monoclinic Hf1 Mo4 N5 (C2/m); PBE; D(E) averaged from about 0.2 eV below to about 0.2 eV above E_F: 0.363 states/eV per atom
tetragonal Cu1 O1 (P42/mmc); PBE; D(E) averaged from about 0.2 eV below to about 0.2 eV above E_F: 0.546 states/eV per atom; mean carrier speed at the Fermi energy: 3.043 10⁵ m/s
tetragonal Cr1 Hf1 N3 Ti1 (I4mm); BLYP; D(E) averaged from about 0.2 eV below to about 0.2 eV above E_F: 0.410 states/eV per atom; spin polarisation near the Fermi level: -0.97 %; largest atomic spin magnetic moment: 2.514 μ_B
rhombohedral Al1 Bi2 O6 Ru1 (R-3); vdW-DF-C09; D(E) averaged from about 0.2 eV below to about 0.2 eV above E_F: 0.445 states/eV per atom; spin polarisation near the Fermi level: -80.76 %; largest atomic spin magnetic moment: 0.686 μ_B